crystal & space group & case & functional & remark & result \\
\hline
Zn₀.₅Co₀.₅TiO₃ & R3̄ & random solid solution & r2SCAN+U & - & mixing energy 0.7 meV atom⁻¹; alloy interaction parameter 0.014 eV per shared site; net spin magnetic moment per atom 0.00 μB per atom; ρ_calc 5.07 g/cc; deviation from Vegard's law, (V − V_Vegard)/V_Vegard 0.0 % \\
V₃BaO₈ & P1̄ & (102) surface plane, outermost layer half a layer of O, subsurface O, from the bulk band edges & r2SCAN+U & - & CBM depth below vacuum 5.47 eV \\
AlRhO3 & P63/mmc & (0001) surface, ending in half a plane of AlO over O, from the bulk band edges & r²SCAN & - & CBM depth below vacuum 3.82 eV \\
NiMg₂O₃ & C2/m & (131) surface plane, outermost layer NiMg2O3, subsurface NiMg2O3 & r2SCAN+U & - & occupied surface-state energy relative to the VBM 0.19 eV; onset of empty surface states below the bulk CB edge 0.73 eV; scalar surface stress ½ Tr f (positive if tensile) 3.5 N/m \\
V₂SrO₆ & C2/c & - & r²SCAN & - & theoretical minimum vertical gap between the valence and conduction bands 3.65 eV \\
MgNb2O4 & Pbcm & (110) surface, ending in Nb2O over 3 O, from the bulk band edges & HSE06 & - & ionization potential (IP) 4.09 eV \\
Sr₂B₅O₉(OH)·H₂O & P1 & O vacancy (V_O), site 1a at 0.44 0.85 0.92 & r2SCAN with HSE06 band edges & further charges may be stable & free-to-bound emission linewidth at 300 K (hole capture in charge state 0) 1.18 eV \\
Ru₇Co & P6̄m2 & aluminum dissolved at low concentration & r²SCAN & it replaces Ru; with a chemical potential of 0.0 eV for the replaced atom & solution energy relative to the elemental solute -1.03 eV \\
Fe2TiO5 & Cmcm & (100) surface, ending in Fe2TiO5 over Fe2TiO5 & r2SCAN+U & - & occupied surface-state energy relative to the VBM 0.17 eV; scalar surface stress ½ Tr f (positive if tensile) 2.3 N/m \\
Bi₁₂SiO₂₀ & I23 & As dopant on a Si site (As_Si) & HSE06 & - & transition level (-1/+1) above E_v 3.13 eV; transition level (-1/+1) below E_c 0.48 eV \\
Sn₄Te₅ & P3̄m1 & (101̄0) surface plane, outermost layer Te (out of SnTe₂), subsurface SnTe (out of SnTe₂) and Sn₂Te & r2SCAN+rVV10 & - & displacement of surface tellurium atoms away from the middle of the slab -0.13 Å \\
Zn₄P₆N₁₂S & I4̄3m & S self-interstitial (Sᵢ) & HSE06 & - & double acceptor level (-2/-1) above E_v 4.84 eV; double acceptor level (-2/-1) below E_c 0.99 eV \\